{"formula": "orthorhombic InB₃N₃P", "sg": "Amm2", "case": "at 2 GPa", "xc": "PBEsol", "density of electronic states g(E) within roughly 0.2 eV on either side of the Fermi level [states/eV per atom]": 0.315}
{"formula": "monoclinic NiC₂N₂SeS", "sg": "Cm", "case": "spins parallel", "xc": "rev-vdW-DF2", "cell parameter a [Å]": 10.51, "unit cell dimension b [Å]": 3.694, "length of lattice vector c [Å]": 6.013, "ρ [g cm⁻³]": 3.212, "avg. NN distance r_NN [Å]": 1.438}
{"formula": "hexagonal lanthana", "xc": "TASK", "remark": "doubtful", "m_e* [mₑ]": 1.52}
{"formula": "trigonal TaNb₂MoCo₈", "sg": "P3m1", "case": "at 5 GPa", "xc": "HSE06", "density of electronic states g(E) within roughly 0.4 eV on either side of the Fermi level [states/eV per atom]": 0.498, "spin polarisation near the Fermi level [%]": -6.77, "largest local magnetic moment (spin contribution) [Bohr magnetons]": 2.192}